Formula & System & Theory & Remark & Oxygen-17 quadrupolar coupling C_Q [MHz] \\
\hline
amorphous InGaZnO4 of low density (5.53 g/cm³) & O atom (bonded to 1 Ga and 3 Zn; 3.65 Å from the defect) at an O vacancy (charge 0; the missing O was bonded to 2 Ga and 2 Zn; nearest metals Ga at 1.2 Å, Zn at 1.8 Å, Zn at 1.9 Å, Ga at 2.6 Å and Ga at 2.9 Å) & LAK on r2SCAN geometries & such values missed their lab check; a learned potential made the glass & -1.23 \\